Formula  Symmetry  Case  Method  Result
iron ruthenium silicide (Fe4RuSi7)  No. 139  intermediate pair configuration  DFT-r2SCAN  density of states within about 0.4 eV of the Fermi energy 0.490 states/eV per atom; near-EF spin polarization -7.85 %; net spin magnetic moment per cell 3.617 μB; largest single-site spin moment (m_max) 0.803 μB; defect–defect interaction energy (negative if attractive) 1.173 eV
ZrTa2  P63/mmc  Ti substituting for Ta (6-fold site), 1 in 24  PET-MAD-S 1.6 (machine-learned potential)  energy of substitution 0.13 eV